First-principles data

Within r2SCAN+rVV10, layered hexagonal (held flat) Al0.75Sc0.25N with C on 2.08% of the anion sites and O on 2.08% of the anion sites (stress-free, one quasi-random Al36Sc12CN46O cell) (remark: not checked against measurements) is found to have an energy above the wurtzite phase of 112.8 meV per formula unit.
F on N's site with added H near the interface of SiO2 on the polar faces of GaN (3.2 Å deep in GaN, interface 1, Ga-face (0001) GaN/SiO₂) was studied in HISS (remark: one site in one model; a metastable level in HSE06; its depth differs with its charge; the same calculation in HSE06 missed its lab check), where its defect transition level (+2/+1) above EV of GaN equals 0.42 eV.